DFT results

DD-PBE0 on HSE06 geometries predicts that the complex formed by a zirconium-on-hafnium substitution and an oxygen monovacancy in HfO<sub>2</sub> (Pca2<sub>1</sub>) (charge -1, spin 1/2, on the O site with 4 Hf at a mean 2.18 Å, about C1 symmetry, nucleus: O with 3 Hf at 2.11 to 2.22 Å and 1 Zr at 2.16 Å, 2.16 Å from the atom with the most spin) (remark: the electron may be partly the host's own) has an isotropic part of the ¹⁷O hyperfine tensor of -3.29 MHz, an anisotropic ¹⁷O hyperfine coupling constant b (A∥ = a + 2b) of -2.62 MHz, a ¹⁷O NQCC of -1.41 MHz and a Voronoi spin population of the atom of 0.041 electrons.
DD-PBE0 on HSE06 geometries predicts that the complex formed by a lanthanum-on-aluminum substitution and a hydrogen interstitial in alpha-Al<sub>2</sub>O<sub>3</sub> (R-3c) (charge 0, spin 1/2, about C1 symmetry, nucleus: O with 3 Al at 1.82 to 1.94 Å, 1 H at 1.97 Å and 1 La at 2.15 Å, 1.97 Å from the atom with the most spin) (remark: this charge is never the stable one) has an isotropic part of the ¹⁷O hyperfine tensor of -51.8 MHz, an anisotropic ¹⁷O hyperfine coupling constant b (A∥ = a + 2b) of -8.60 MHz, a ¹⁷O NQCC of 3.79 MHz and a Voronoi spin population of the atom of 0.048 electrons.